Calculated properties

excess Mg atom in non-crystalline WO3, charge +2, mean over cells
functional: HSE06 on r2SCAN geometries
remark: not checked against measurements; a learned potential made the glass; a saddle is unconfirmed
barrier to migrate 10 Å from its lowest site: 2.00 eV

monoclinic hafnia, N at the O position paired with the Cu interstitial, charge +1, spin 1/2, on the O site with 3 Hf at a mean 2.08 Å, about C1 symmetry, nucleus: Cu with 1 N at 1.90 Å, 3 O at 1.94 to 1.95 Å and 2 Hf at 2.52 to 2.54 Å, part of the defect and with the most spin
functional: PBEsol on HSE06 geometries
remark: not checked against measurements
quadrupole coupling eQVzz/h of ⁶³Cu: -2.38 MHz

outward hopping of F atoms at the Ti5Si3(0001) surface with Si/Ti termination, the most weakly bound atom of an adsorbed layer of 4.2 F atoms/nm² (2 per cell), with the others left on the surface, from its most stable site up to 2.15 Å deep to that on the surface
functional: rev-vdW-DF2 + harmonic transition-state theory
remark: not checked against measurements; run without spin, though it may be magnetic; the saddle leads to a state with another adatom moved
log10 of the rate constant in s⁻¹ (200 °C): 3.0
log10 of the rate constant in s⁻¹ (300 °C): 4.6
log10 of the rate constant in s⁻¹ (400 °C): 5.8

the reaction Ru(acac)3* → Ru(CH3C(O)CHC(CH2)O)(acac)2* + H* on Ru(10-15) precovered with 5.9 CO per nm², 1.69 nm² cell, acac: acetylacetonate
functional: harmonic transition-state theory on optB88-vdW//rev-vdW-DF2
remark: the same calculation in rev-vdW-DF2 missed its lab check on clean surfaces' barriers; any barrier to entering the layer is left out; may be too fast, as any rise to the separated fragments isn't counted
log10 of the reaction probability per collision from the gas (300 °C, if the layer doesn't block it): 0.0

α-gallium(III) nitride, B at the Ga position paired with Sc at the Ga position, charge +1, spin 1/2, about Cs symmetry, nucleus: Sc with 4 N at 2.05 to 2.16 Å, part of the defect, 3.17 Å from the atom with the most spin
functional: DD-PBE0 on HSE06 geometries
net spin on the atom (in its Voronoi cell): -0.001 electrons

reaction Ir(MeCp)(chd)* → Ir(MeCp)* + chd* on Ir(111) precovered with 3.7 NH per nm², 1.61 nm² cell, chd: 1,3-cyclohexadiene
functional: RPBE//rev-vdW-DF2
remark: the layer has a lower arrangement that the search missed; the search may have missed a lower arrangement of the layer; the path may rise further; only an estimate, as no saddle converged; the reactant is unbound in this method, so this means little
activation barrier from the adsorbed reactant: 1.32 eV

interfacial O-vacancy–NH complex at the a-HfO2/1L-WS2 interface, 1.1 Å into the amorphous HfO2 from interface 1
functional: HSE06+D3(BJ)
remark: one site in one model; the passivant doesn't stay bonded at the defect; this method missed its lab check
transition level above valence band of monolayer WS2 (+2/0): 0.89 eV

ordered AlSb0.125As0.875 (space group F-43m), K interstitial, an ordered alloy, with the pure elements as reservoirs
functional: rev-vdW-DF2 with HSE06 band edges
remark: a lower state may be missing; not checked against measurements
formation energy with Fermi level in mid gap: 2.18 eV
most stable charge with Fermi level in mid gap: 1 e

4H-silicon carbide, B at the C position paired with Be at the Si position, 4H polytype, charge -2, spin 1/2, on the hexagonal site of Si and the quasi-cubic site of C, about Cs symmetry, nucleus: Si with 3 C at 1.89 to 1.91 Å and 1 B at 1.91 Å, 1.91 Å from the atom with the most spin, mean of 2 alike
functional: HSE06
remark: the isotropic part lacks core polarization
principal ²⁹Si hyperfine value (smallest in size): 16.8 MHz
principal ²⁹Si hyperfine value (middle in size): 21.4 MHz
principal ²⁹Si hyperfine value (largest in size): 23.9 MHz

amorphous indium gallium oxide with an atomic In:Ga ratio of 1:1, 36 Ga atoms, defect-free, quenched sample 7
functional: LAK on r2SCAN geometries
remark: such values missed their lab check; a learned potential made the glass
mean size of the quadrupole coupling C_Q of ⁷¹Ga (over all): 17.1 MHz
mean size of the quadrupole coupling C_Q of ⁷¹Ga (over the 25 bonded to 4 O): 16.6 MHz
mean size of the quadrupole coupling C_Q of ⁷¹Ga (over the 11 bonded to 5 O): 18.3 MHz

amorphous Si3N4 with 4.3 NH2 and 4.3 NH per nm², O atom (in a molecule with no bond to the surface; bonded to H and C; donating an H bond to O) of intact adsorbed hexafluoroacetylacetone (enol), coverage 0.86 per nm²
functional: HSE06 ΔSCF on r2SCAN+rVV10 geometries
remark: its lab check passed, but had no case like this; one small patch, and a learned potential made the glass; the surface is metastable, as it has a lower form; at best metastable, as a reacted form is lower; less sure, as electrons probably drifted into a level that the hole pulls down; a charge-transfer final state, so the main line may lie higher
core-level O 1s binding energy (from the vacuum level of the adsorbate-free surface, calibrated to one measured line): 538.41 eV

ordered Hf0.5Zr0.5O2 (space group Pc), Sc at the Hf position paired with the H interstitial, polar orthorhombic phase, Hf and Zr in alternate (001) planes, charge 0
functional: r2SCAN
remark: such values missed their lab check
initial-state O 1s binding-energy shift from the perfect crystal (one atom 1.2 Å from the defect's centre): 1.40 eV
initial-state O 1s binding-energy shift from the perfect crystal (one atom 1.8 Å from the defect's centre): -0.14 eV
initial-state O 1s binding-energy shift from the perfect crystal (one atom 2.0 Å from the defect's centre): -0.17 eV
initial-state O 1s binding-energy shift from the perfect crystal (mean over 2 atoms 2.8 Å from the defect's centre): -0.14 eV
initial-state O 1s binding-energy shift from the perfect crystal (one atom 2.9 Å from the defect's centre): -0.19 eV
initial-state O 1s binding-energy shift from the perfect crystal (one atom 3.0 Å from the defect's centre): 0.11 eV

reaction SiHCl3* → SiHCl2* + Cl* on Si-terminated IrSi(011) (axes b < a < c) precovered with 5.1 F per nm², 1.57 nm² cell
functional: rev-vdW-DF2
remark: the saddle has no imaginary mode on a rigid slab; the saddle is mainly another motion than the bond's breaking
Si-Cl distance in the transition state (breaking bond): 2.22 Å
net Bader charge on the adsorbate in the transition state: 0.00 e
zero-point correction to the forward barrier: 0.01 eV

zinc-blende gallium(III) arsenide, Se at the As position paired with Sn at the Ga position, charge 0, atom: Sn with 3 As at 2.68 to 2.69 Å and 1 Se at 3.17 Å, part of the defect
functional: HSE06 ΔSCF on r2SCAN geometries
remark: such values missed their lab check, which had only other elements; one k-point can split like atoms by about 0.3 eV
core-level Sn 3d binding-energy shift (relative to Sn on Ga's site at charge +1): -1.33 eV

amorphous gallium zinc oxide with an atomic Ga:Zn ratio of 2:1, 11 O atoms (those within 4 Å of the defect) at interstitial H (charge -1; as H on metal; nearest metals Ga at 1.6 Å, Ga at 2.5 Å, Zn at 2.6 Å, Ga at 2.9 Å and Ga at 3.1 Å)
functional: r2SCAN
remark: not checked against measurements; a learned potential made the glass; usually not the lowest form at this charge; without the cell's charged background, about 0.2 eV higher per unit of positive charge
mean initial-state O 1s binding-energy shift (relative to the same atoms without the defect): -0.27 eV

amorphous InGaZnO_x (In/Ga/Zn molar ratio 1/3/2), O atom (bonded to 1 In and 3 Ga; 1.83 Å from the defect) at an O vacancy (charge +2; the missing O was bonded to 1 In and 2 Ga; nearest metals In at 2.2 Å, Ga at 2.4 Å, Ga at 2.8 Å, Ga at 2.9 Å and Zn at 3.0 Å)
functional: HSE06 on r2SCAN geometries
remark: such values missed their lab check; a learned potential made the glass
quadrupole coupling C_Q of ¹⁷O: 1.73 MHz

amorphous InGaZnO_x (In/Ga/Zn molar ratio 1/2/1), O atom (bonded to 2 Ga and 1 Zn; 3.03 Å from the defect) at an O vacancy (charge +2; the missing O was bonded to 2 Ga and 1 Zn; nearest metals Ga at 1.9 Å, Zn at 2.3 Å, Ga at 2.6 Å, Zn at 3.2 Å and Zn at 3.2 Å)
functional: HSE06 on r2SCAN geometries
remark: such values missed their lab check; a learned potential made the glass
quadrupole coupling C_Q of ¹⁷O: 6.28 MHz

Ni migration along the Σ5 (210)[001] symmetric tilt grain boundary in fcc Rh
functional: r2SCAN
remark: this method missed its lab check
migration barrier of the pair of substitutional Ni and a vacancy on Rh sites (along [001]): 1.23 eV
migration barrier of the pair of substitutional Ni and a vacancy on Rh sites (along [1-20]): 1.50 eV
migration barrier of the Ni interstitial or interstitialcy (along [001]): 1.28 eV
migration barrier of the Ni interstitial or interstitialcy (along [1-20]): 1.91 eV

a Si vacancy near the interface of Si2N2O on Si(001), 0.9 Å into the Si from interface 2, at a site bonded to 1 N + 1 O + 2 Si
functional: HSE06
remark: one site in one model; the carrier is trapped on other atoms nearby; a broken-symmetry spin state; this method missed its lab check
vertical level above valence band of Si (charge 0 to -1): 1.04 eV
relaxation energy after the vertical transition (charge 0 to -1): 0.25 eV
vertical level above valence band of Si (charge -1 to 0): 0.52 eV
relaxation energy after the vertical transition (charge -1 to 0): 0.27 eV
mass-weighted displacement ΔQ between the charge states (0/-1): 2.2 amu^½ Å

heavily doped GaAs (F-43m) with 1.56% substitution of Ga by Zr ([Zr] = 3.4×10²⁰ cm⁻³), periodic array of neutral dopants, at the undoped r2SCAN lattice, no spin-orbit coupling
functional: TASK on r2SCAN geometries
remark: not checked against measurements
band velocity relative to the undoped band's (corrected for the array's band folding, conduction band, at the level that one electron per dopant would reach): 0.94
spectral weight kept by the unfolded band (conduction band, at the level that one electron per dopant would reach): 94 %
share of the band on Zr (conduction band, at the level that one electron per dopant would reach): 3.0 %
share of the band on the replaced atom before doping (conduction band, at the level that one electron per dopant would reach): 1.0 %

gas-phase reaction of Ir(CH2CHCH2)(CO)2 with CH4 giving the oxidative-addition product IrH(CH2CHCH2)(CH3)(CO)2
functional: ωB97X-D3(BJ)
reaction entropy at 298 K and 1 bar: -147.0 J/(mol K)
zero-point contribution to the reaction enthalpy: 6.1 kJ/mol

amorphous indium zinc oxide with an atomic In:Zn ratio of 2:1, O atom (bonded to 4 In; to 3 In without the defect; 2.58 Å from the defect) at an O vacancy holding two H (charge 0; as two H on metals; the missing O was bonded to 3 In and 1 Zn; nearest metals In at 2.0 Å, In at 2.1 Å, In at 2.4 Å, Zn at 2.7 Å and In at 3.3 Å)
functional: r2SCAN
remark: not checked against measurements; a learned potential made the glass; with the core hole its sign may differ
initial-state O 1s binding-energy shift (relative to its element's mean in the defect-free film): 0.17 eV
initial-state O 1s binding-energy shift (relative to the same atom without the defect): 0.09 eV

Si-terminated fluorite CoSi2(111) / 7 atomic planes of N-terminated rock-salt TaN(111) / Si-terminated fluorite CoSi2(111) junction, listed from the bottom up, matched at 9:13:9 surface cells, strained by up to 0.4%, each crystal's close-packed rows turned from the last one's by 14° then 14°, the two leads aligned
functional: r2SCAN
remark: an idealized interface; a layer is distorted or partly rebuilt
interlayer spacing (between the TaN and the upper CoSi2): 2.66 Å
shortest N-Si distance (between the TaN and the upper CoSi2): 2.04 Å
shortest N-Co distance (between the TaN and the upper CoSi2): 3.37 Å
shortest Ta-Si distance (between the TaN and the upper CoSi2): 2.51 Å

substitutional Pd impurity at a lattice site 4.5 Å beneath the (0001) surface of Ti
functional: RPBE on rescaled rev-vdW-DF2 geometries
remark: the same calculation in rev-vdW-DF2 missed its lab check on pure metals; magnetic, but relaxed without spin
substitution energy (Pd taken from solid Pd, Ti returned to solid Ti): -0.91 eV

Pca21 HfO2 with N replacing 1.56% of the anions and F replacing 1.56% of the anions, stress-free, Hf32O62NF cell, uniform polarization reversal with the polar and spacer layers swapping roles
functional: r2SCAN
remark: the same calculation in r2SCAN+rVV10 missed its lab check; another path to the same state is lower; real films switch at far lower fields
intrinsic coercive field from the path's steepest slope (forward): 21.6 MV/cm
intrinsic coercive field from the path's steepest slope (backward): 15.6 MV/cm

silanol-terminated SiO2 (α-cristobalite, (101) face) with 4.9 single ≡Si–OH sites per nm², C atom (in C9H24N3O3Zr; bonded to H, N, C and O) of the adsorbed product of the step O-Zr(NEtMe)3* + O3 → O-Zr(NEtMe)2(NMeCHMe-OOOH)* (earlier: Zr(NEtMe)4 binds at O-H and loses NEtMe as HNEtMe), coverage 0.61 per nm²
functional: HSE06 ΔSCF on r2SCAN+rVV10 geometries
remark: its lab check passed, but had no case like this; the product may have lower forms
core-level C 1s binding energy (from the vacuum level of the adsorbate-free surface, calibrated to one measured line): 292.24 eV

bare monoclinic ZrO2(001), etch step PF3(g) → F (on 2 Zr) + PF2 (on 1 O and 1 Zr), with the surface's Zr-O parted (PF3 breaking its P-F bond), 1.07 nm² cell
functional: HSE06-D3(BJ)//r2SCAN+rVV10
remark: not checked against measurements; the surface is metastable, as it has a lower form
adsorption energy before reaction (negative if bound): -0.75 eV
reaction energy (from the separated reactants to the product): -3.21 eV

amorphous In-Ga-Zn oxide (In:Ga:Zn = 3:1:2), O atom (bonded to 1 In, 1 Ga and 1 Zn; 2.63 Å from the defect) at two interstitial H from a split H2 (charge 0; as one H on metal and a hydroxyl; the metals nearest to either H are Zn at 1.6 Å, Zn at 1.9 Å, Ga at 2.3 Å, Zn at 2.5 Å and In at 2.7 Å)
functional: r2SCAN
remark: such values missed their lab check; a learned potential made the glass; includes a lasting rearrangement of the glass
quadrupole coupling C_Q of ¹⁷O: 4.62 MHz
field-gradient asymmetry η: 0.29

gaseous BCl2(SMe), name: dichloro(methanethiolato)borane
functional: binary-encounter-Bethe (BEB) theory on G0W0 levels//ωB97X-D3(BJ)
remark: not checked against measurements
electron-impact ionization rate coefficient (Maxwellian electrons, kT = 2 eV): 3.2e-16 m³/s
electron-impact ionization rate coefficient (Maxwellian electrons, kT = 3 eV): 2.9e-15 m³/s
electron-impact ionization rate coefficient (Maxwellian electrons, kT = 5 eV): 2e-14 m³/s
electron-impact ionization rate coefficient (Maxwellian electrons, kT = 10 eV): 1.1e-13 m³/s

gas-phase reaction SiH(CH3)2(OCH3) + CH3OH → SiH(CH3)(OCH3)2 + CH4
functional: ωB97X-D3(BJ)
Si-O distance (new bond in the first product): 1.65 Å
Si-O Mayer bond order (new bond in the first product): 1.16
Hirshfeld charge on the Si in the first product: 0.46 e
H-C distance (new bond in the second product): 1.10 Å
H-C Mayer bond order (new bond in the second product): 1.00

the aqueous reaction Br2 + AlCl2(AsH2)(H2O) → AsH2Br + AlBrCl2(H2O), undissociated molecules at 1 mol/L in pure water, no explicit solvent
functional: DLPNO-CCSD(T)/CBS//B3LYP-D4 plus ωB97M-V/SMD solvation
remark: checked against only a few measurements
Gibbs energy of reaction at 25 °C: -248.5 kJ/mol

hydroxylated hexagonal La2O3(0001), with 10.0 OH per nm², reaction O-H* + TiCl4 → O-TiCl3* + HCl (first ligand exchange), 1.20 nm² cell
functional: r2SCAN+rVV10
remark: not checked against measurements
reaction energy (from the separated reactants to the separated products): -1.48 eV
reaction energy (from the separated reactants to the separated products, at the best site found): -2.40 eV
reaction energy (from the separated reactants to the adsorbed products, before desorption): -1.62 eV
desorption energy of the gaseous product: 0.14 eV